DFT results

Within transition-state theory on optB88-vdW//r2SCAN+rVV10 (no better than guessing on published processes), the initial uptake of (cyclopentadienyl)tris(dimethylamido)hafnium after the inhibitor pyrrole (100 Pa; a layer with a one-molecule gap in each cell wherever it stays) on bare Cu(111) versus amorphous SiO2 with 4.1 OH per nm² (precursor at 10 Pa) (remark: r2SCAN+rVV10 missed its lab check on sticking probabilities; first steps on ideal surfaces, not a film's selectivity; one patch of a glass that a learned potential made; the slab has a lower form; this approach missed its lab check on selectivity; uptake on Cu(111) is rough; uptake on SiO2 is rough) is found to have a log10(R_Cu(111)/R_SiO2) for uptake at 150 °C of -0.1, a log10(R_Cu(111)/R_SiO2) for uptake at 250 °C of -0.8 and a log10(R_Cu(111)/R_SiO2) for uptake at 350 °C of -1.6.